Simulation summary

Formula; System; Method; Remark; Solute energy at the most stable free-surface site on either side of the fracture, relative to substitutional solution in bulk Rh (negative = segregates) [eV]
Ni at the fcc Rh Σ5 (310)[001] symmetric tilt GB; solute concentration at the boundary of 1 atom/0.91 nm²; r2SCAN meta-GGA; not checked against measurements; -0.41